{"compound": "PtPd3Ge2Si2", "space_group": "Pm", "method": "PBEsol", "density of states within about 0.4 eV of the Fermi level [states/eV per atom]": 0.259}
{"compound": "rhombohedral PdRuSi4", "space_group": "R-3m, No. 166", "system": "neutral Si-site vacancy (4-fold site), 24 atoms per supercell", "method": "WC", "remark": "doubtful", "density of states within about 0.4 eV of the Fermi level [states/eV per atom]": 0.360}
{"compound": "orthorhombic TaScB4", "space_group": "Pmmm, No. 47", "system": "Sc-site Ti, 1/4 substitution", "method": "PBE", "density of states within about 0.4 eV of the Fermi level [states/eV per atom]": 0.150}
{"compound": "HfZr3C2N2", "space_group": "Cm", "system": "S substituting for N (next to 1 Hf and 5 Zr), 25% S", "method": "PBE", "density of states within about 0.4 eV of the Fermi level [states/eV per atom]": 0.302}